We ran DFT (LDA) on hexagonal LaSrGe$_4$ (P6/mmm) and found that its cell length a is 4.370 Å, its lattice parameter c is 8.495 Å, its crystal density is 6.111 g/cm^3, its mean nearest-neighbour distance is 2.781 Å and its minimum interatomic distance is 2.523 Å.

When a neutral O vacancy defect (VO) in rhombohedral HfCdO$_3$ (R3c) (pure-element reservoirs, 70-atom supercell) is calculated with DFT-r2SCAN (remark: doubtful: it includes the strain energy of another functional's geometry), the energy of formation is 5.10 eV.

We ran HSE06@PBE on a (0001)-oriented surface of α-quartz SiO$_2$ (P3$_2$21) (9.1 Å thin film) and found that its electron affinity χ is 4.11 eV. Measurements on SiO2 (phase not stated) find an electron affinity of 0.9 eV.

We ran DFT-PBE on tetragonal TiGeO$_4$ (I4$_1$md) (remark: doubtful: the cell and its end members may not have kept one structure) and found that its mixing enthalpy with respect to P42/mnm GeO$_2$ and P42/mnm TiO$_2$ is 38.73 meV/atom.

When a neutral Nb vacancy (site 5 of 5) in Nb5C2N3 (Cm) (30-atom cell, from the pure elements) is calculated with PET-OMat-S (machine-learned potential), the energy of formation is 4.71 eV.

When monoclinic MnLiO$_2$ (P2/c) is calculated with DFT-PBEsol, the cell length a is 2.772 Å, the lattice parameter b is 5.687 Å and the lattice parameter c is 5.328 Å.

We ran MACE-MPA-0 (machine-learned potential) on hexagonal Sn$_3$Hf$_3$O$_2$ (P$\bar{6}$2m) and found that its bulk modulus B$_0$ is 110 GPa.

When a (1 0 0)-oriented surface of monoclinic MgGeO$_3$ (C2/m) (10.7 Å thin film) is calculated with DFT-PBEsol, the electron affinity χ is 4.58 eV.

When orthorhombic Co$_2$Hf$_3$Si$_3$ (Cmcm) is calculated with DFT (LDA) (remark: doubtful: it includes the strain energy of another functional's geometry), the E$_{form}$ is -0.93 eV atom⁻¹.

We ran DFT-PBE on a (1 1 0)-oriented surface of orthorhombic SnTiS$_4$ (Imma) (10.2 Å thin film) and found that its mean nearest-neighbour distance is 2.396 Å, its film thickness (nucleus to nucleus) is 8.449 Å and its minimum interatomic distance is 2.293 Å.

We ran DFT-PBEsol on rhombohedral SnCd$_3$MgSiO$_8$ (R3m) and found that its atomic volume is 12.2 Å³/atom.

When Al substituting for Pb (next to 2 S and 4 Se) in Pb2SSe (C2/m) (25% Al) is calculated with MS2, the theoretical E$_{LUMO}$ − E$_{HOMO}$ is 0.000 eV.

When a (0 0 1)-oriented surface of tetragonal Cu$_2$S (P4$_3$2$_1$2) (7.8 Å thin film) is calculated with DFT-HSE06, the theoretical band gap E$_g$ is 2.09 eV. Experiment gives bulk Cu2S (P21/c) a band gap of 1.2 eV (indirect).

When BaSrAu4O8 (I-4) is calculated with PBE+D3, the atomic volume is 15.2 Å³/atom.

When AlSb is calculated with DFT-r2SCAN, the theoretical widest DOS gap near the Fermi level E$_F$ is 1.494 eV and the theoretical E$_{LUMO}$ − E$_{HOMO}$ is 1.494 eV. In the lab, AlSb (F-43m) shows a band gap of 1.6 eV (sphalerite, 298 K).

When a (1 1 0)-oriented surface of orthorhombic TaScB$_2$ (Pmn2$_1$) (8.4 Å thin film) is calculated with DFT-PBEsol, the mean nearest-neighbour distance is 2.067 Å, the film thickness (nucleus to nucleus) is 7.808 Å and the minimum interatomic distance is 1.780 Å.